Simulation summary

zincblende GaSb in F-43m, C substituting for Ga, substituted fraction x = 1/16 by SevenNet-0 (machine-learned potential) → substitutional energy 3.38 eV
CsNbCl₆ in R-3m, Ti substituting for Nb, substituted fraction x = 1/4 by r2SCAN meta-GGA → substitutional energy 0.86 eV
InSbTe₂ in R3m, As substituting for Te (site 1 of 2), substituted fraction x = 1/14 by WC (remark: doubtful: it includes the strain energy of another functional's geometry) → substitutional energy 0.25 eV
double perovskite Ba₂YMoO₆, Sn substituting for Mo, substituted fraction x = 1/4 by HSE06 hybrid DFT → substitutional energy -0.14 eV
Mg2SiO4 in P-3m1, H substituting for O (site 1 of 2), 1 in 24 by r2SCAN meta-GGA → substitutional energy 7.65 eV
Ta₂CuAl₅ in P4/mmm, Zn substituting for Cu, substituted fraction x = 1/4 by DFT (PBEsol) → substitutional energy -0.65 eV
D022 NbAl₃, Ta substituting for Al (site 2 of 2), substituted fraction x = 1/27 by HSE06 hybrid DFT (remark: doubtful: it includes the strain energy of another functional's geometry) → substitutional energy 2.11 eV
NbCrPt₆ in P4/mmm, Fe substituting for Cr, substituted fraction x = 1/4 by PET-OMat-S (machine-learned potential) → substitutional energy 0.25 eV